Simulation summary

- wurtzite Al0.67Sc0.33N with Zn on 4.17% of the cation sites and Hf on 4.17% of the cation sites, stress-free, one quasi-random Al28Sc16Hf2Zn2N48 cell, lowest unconstrained path found for polarization reversal in 48 formula units: r2SCAN+rVV10 volume per cation site (at the transition state) 22.40 Å³, c/a ratio (at the transition state) 1.268, calculated band gap (at the transition state) 1.8 eV
- ZnS in P63mc, wurtzite structure, in tension along [0001], other stresses relaxed: DFT-r2SCAN strain energy (at 13.3% tensile strain) 122.9 meV/atom, strain energy (at 15% tensile strain) 148.8 meV/atom
- amorphous In2O3, In atom (bonded to 5 O; 2.90 Å from the defect) at interstitial H (charge -1; as H on metal; nearest metals In at 1.9 Å, In at 2.0 Å, In at 2.9 Å, In at 3.3 Å and In at 3.4 Å): HSE06 on r2SCAN geometries (remark: such values missed their lab check, which had only other elements; a learned potential made the glass; the structure isn't a minimum in HSE06; usually not the lowest form at this charge) quadrupole coupling C_Q of ¹¹⁵In 278 MHz
- single-layer α-In₂Se₃-structured AlGaSe₃ with atomic planes Se/Al/Se/Ga/Se from the bottom up, polar form = fourfold metal below, reversed form = fourfold metal above, evaluated at the polar form's lattice: DFT (LDA) (remark: not checked against measurements) valence band maximum relative to the vacuum above -4.994 eV, conduction band minimum relative to the vacuum above -3.844 eV
- hexagonal lanthanum(III) oxide in P3̄m1, Si dopant on a La site (SiLa), M_tot = 1 μ_B at q = 0, M_tot = 0 μ_B at q = -1, metastable state at q = 0: HISS (remark: one charge is never the lowest (negative U); the host also self-traps holes; such values missed their lab check) emission width at 0 K (hole capture at charge -1) 0.56 eV
- substitutional palladium impurity on a host site 0.7 Å below the stepped (321) face of molybdenum: rev-vdW-DF2 (remark: this method missed its lab check on pure metals) substitution energy (Pd taken from solid Pd, Mo returned to solid Mo) -0.21 eV, segregation energy (from the like site 4.0 Å deep, negative if this site is favored) -1.00 eV
- Al8SbAs7 in F-43m, interstitial O, an ordered alloy: DFT-HSE06 (remark: a lower state may be missing; a further charge may be stable; this method missed its lab check) lowest stable charge -2 e
- NH₂NH adsorbed on the (111) surface of rhodium precovered with 1.3 hfac per nm², 1.57 nm² cell, hfac: hexafluoroacetylacetonate: RPBE//rev-vdW-DF2 (remark: the same calculation in rev-vdW-DF2 missed its lab check on clean surfaces; the clean surface's cell may differ in width) change in adsorption energy from the clean surface (positive if weaker) -0.35 eV
- amorphous In-Zn oxide (In:Zn = 2:1), O atom (bonded to 3 In and 1 Zn; to 2 In and 1 Zn without the defect; 2.97 Å from the defect) at an O vacancy with one H 3.1 Å away (charge -1; as H on metal; the missing O was bonded to 3 In; the metals nearest to the vacant site are In at 1.5 Å, In at 2.1 Å, In at 2.4 Å, Zn at 2.4 Å and In at 3.6 Å): DFT-r2SCAN (remark: such values missed their lab check; a learned potential made the glass; it may ionize in a larger cell; metals trap two of the electrons, and in HSE06 such forms are almost never as stable as charge +1; includes a lasting rearrangement of the glass) quadrupole coupling C_Q of ¹⁷O -1.52 MHz, field-gradient asymmetry η 0.55
- o-hafnium dioxide in Pca2₁, Ta dopant on a Hf site paired with a Zr dopant on a Hf site (TaHf–ZrHf), charge 0, spin 1/2, about C1 symmetry, nucleus: O with 1 Ta at 2.02 Å, 1 Zr at 2.14 Å and 1 Hf at 2.15 Å, 2.02 Å from the atom with the most spin: DD-PBE0 on HSE06 geometries (remark: the electron may be partly the host's own) isotropic ¹⁷O hyperfine coupling a 3.71 MHz, axial ¹⁷O hyperfine coupling b (A∥ = a + 2b) -2.71 MHz, quadrupole coupling eQVzz/h of ¹⁷O 2.42 MHz, net spin on the atom (in its Voronoi cell) 0.036 electrons
- amorphous Ga2O3, O atom (bonded to 3 Ga; 2.43 Å from the defect) at interstitial H (charge +1; as a hydroxyl; nearest metals Ga at 2.4 Å, Ga at 2.4 Å, Ga at 2.5 Å, Ga at 2.5 Å and Ga at 2.6 Å): HSE06 on r2SCAN geometries (remark: such values missed their lab check; a learned potential made the glass) quadrupole coupling C_Q of ¹⁷O 6.05 MHz
- intermetallic IrAl in Pm3̄m, Cr diffusion via vacancies, substituting for Al, as a complex with a vacant Al site: RPBE on r2SCAN geometries (remark: the same calculation in r2SCAN missed its lab check) activation energy of diffusion at a fixed vacancy concentration 3.20 eV
- a-In-Ga-O (cation ratio In:Ga = 2:1), In atom (bonded to 6 O at 2.14 to 2.43 Å), sample 3, generated by quenching, no defect introduced: HSE06 on r2SCAN geometries (remark: such values missed their lab check, which had only other elements; a learned potential made the glass) quadrupole coupling C_Q of ¹¹⁵In 174 MHz
- transition state for the gas-phase protolysis reaction PtHF₅ + H₂ → PtH₂F₄ + HF, 2-step triplet route, step 2: ωB97X-D3(BJ) magnitude of the imaginary frequency 218 cm-1, total Hirshfeld charge on the first reactant's atoms -0.24 e, net spin population on the first reactant's atoms 1.15
- dried amorphous SiO2, with strained, exposed Si and 1.4 free OH per nm², reaction O-H* + InMe3 → O-InMe2* + CH4 (first ligand exchange), 1.45 nm² cell: r2SCAN+rVV10 (remark: this method missed its lab check on barriers; may bind too strongly, as part of the slab is held; one patch of a glass that a learned potential made) activation barrier (from the adsorbed state) 0.46 eV, overall barrier (largest rise from any state to a later one, desorption included) 0.46 eV
- Co diffusion along the Σ17 (410)[001] symmetric tilt grain boundary in fcc Cu: DFT-PBEsol (remark: the same calculation in r2SCAN missed its lab check; may depend on the cell's width) migration barrier of the Co interstitial or interstitialcy (along [1-40]) 1.39 eV
- single interstitial Ag atom in a-HfO₂, charge state -1, EF at midgap, averaged over the lowest-energy site of each cell: DD-PBE0 on r2SCAN geometries (remark: not checked against measurements; a learned potential made the glass; an electronic state is unsure; the glass settled further in some cells) solution energy (against a free Ag atom) 1.27 eV
- HCN adsorbed on Si-terminated NbSi2(10-12) precovered with 3.9 Si per nm², 1.53 nm² cell: rev-vdW-DF2 (remark: the search may have missed a lower arrangement of the layer) net Bader charge on the adsorbate -2.69 e, work function change on adsorption -0.20 eV, highest harmonic wavenumber of the adsorbate 2901 cm-1
- amorphous InGaZnO_x (In/Ga/Zn molar ratio 3/1/1), In atom (with a share of the trapped electrons; neighbours O at 2.03, 2.26 and 2.30 Å; nearest metal Ga at 2.66 Å; 1.45 Å from the defect) at an O vacancy (charge 0; the missing O was bonded to 2 In and 1 Ga; nearest metals In at 1.4 Å, Ga at 1.8 Å, In at 2.9 Å, In at 3.3 Å and Zn at 3.5 Å): LAK ΔSCF on r2SCAN geometries (remark: not checked against measurements; a learned potential made the glass; includes a lasting rearrangement of the glass) core-level In 3d binding-energy shift (relative to its element's mean in the defect-free film) 0.17 eV
- rhombohedral barium titanium oxide, Br dopant on an O site (BrO), Δμi = 0 for all elements, relative to the elemental phases: rev-vdW-DF2 with HSE06 band edges (remark: not checked against measurements) formation energy with Fermi level in mid gap 4.09 eV, most stable charge with Fermi level in mid gap 1 e
- alpha-aluminium oxide, interstitial Ag (Agᵢ), charge +1, atom: Al with 6 O at 1.82 to 2.08 Å and 1 Ag at 2.25 Å, 2.3 Å from the defect: r2SCAN ΔSCF (remark: such values missed their lab check, which had only other elements; metastable, as the same atoms form a lower defect) core-level Al 2p binding-energy shift (relative to the perfect crystal) 0.63 eV, initial-state part of the Al 2p shift (relative to the perfect crystal) 0.86 eV, final-state (screening) part of the Al 2p shift (relative to the perfect crystal) -0.23 eV
- wurtzite AlN with Be on 8.33% of the cation sites and Ti on 8.33% of the cation sites, stress-free, one quasi-random Al40Be4Ti4N48 cell, uniform polarization reversal through the layered hexagonal structure: r2SCAN+rVV10 (remark: not checked against measurements) switching barrier 159.7 meV per formula unit, energy of the reversed state relative to the start, with the dopants left in place -2.2 meV per formula unit, spontaneous polarization (half the charge switched along c) 131.6 μC/cm²
- gaseous InMe(tBu), name: (tert-butyl)(methyl)indium: G0W0@ωB97X-D3(BJ)//ωB97X-D3(BJ) (remark: not checked against measurements) binding energy of occupied level 1 (counted from the highest, with levels of like energy grouped) 6.7 eV, binding energy of occupied level 2 (counted from the highest, with levels of like energy grouped) 8.0 eV, binding energy of occupied level 3 (counted from the highest, with levels of like energy grouped) 8.7 eV, binding energy of occupied level 4 (counted from the highest, with levels of like energy grouped) 11.4 eV, binding energy of occupied level 5 (counted from the highest, with levels of like energy grouped) 11.7 eV, binding energy of occupied level 6 (counted from the highest, with levels of like energy grouped) 12.0 eV
- ZrN (zirconium mononitride) in Fm3̄m, Sb diffusion via vacancies, substituting for N, as a complex with a vacant N site: DFT-r2SCAN (remark: not checked against measurements) solute-vacancy binding energy (positive if they attract) 0.22 eV